First-principles data

With DFT (PBEsol), we obtain for BaHfPb2O6 (P4mm) a computed E_gap of 0.54 eV.
With hybrid DFT (HSE06), we obtain for AlCoGa (#131) (+3% strain along [001], no Poisson relaxation) a computed E_gap of 0.00 eV.